Crystal; Symmetry; Case; Method; Result
In4Au4K; I422; -; DFT-r2SCAN; formation energy -0.31 eV/atom
TaBa2O3N; Cmc21; -; DD-r²SCANH with spin-orbit coupling; excess of the least direct gap over the band gap by DD-r2SCANH 0.00 eV
CuS4; P2; -; DFT-PBE; net magnetic moment 0.00 μB/atom
Bi2CaTe2Se2; R-3m; -; rev-vdW-DF2; "density 6.56 g/cm³; energy above competing phases 27 meV/atom"
Cu2BaGeP3; P42/mmc; -; DFT-r2SCAN; net magnetic moment 0.00 μB/atom
CuAcBaTlO5; P21; -; DFT-r2SCAN; "density 8.53 g/cm³; energy above competing phases -17 meV/atom; cohesive energy 4.96 eV/atom"
MnCoO2; R-3m; -; r²SCAN+U; formation energy -1.60 eV/atom
CeW4O13; I4/mmm; -; DFT-r2SCAN; volume 14.0 Å³/atom
BiSrK; P4/nmm; -; DFT-HSE06; calculated band gap 1.16 eV
Li2Cu7S6; P3m1; -; DFT-r2SCAN; net magnetic moment 0.00 μB/atom
tripotassium nitride; P4/mmm; -; DFT-r2SCAN; formation energy 0.41 eV/atom
GdBO3; P-1; -; DFT-r2SCAN; calculated band gap 4.68 eV
Bi2RbIF6; P-3m1; -; DD-r²SCANH with spin-orbit coupling; excess of the least direct gap over the band gap by DD-r2SCANH 0.33 eV
Ba2SiTeS3; Pnma; -; HSEsol; formation energy -1.67 eV/atom
TlLa3; Pm-3m; (110) slab; DFT-r2SCAN; work function 2.81 eV
OsSi4As4; P1; -; DFT-r2SCAN; "density 5.89 g/cm³; energy above competing phases 36 meV/atom; cohesive energy 4.45 eV/atom"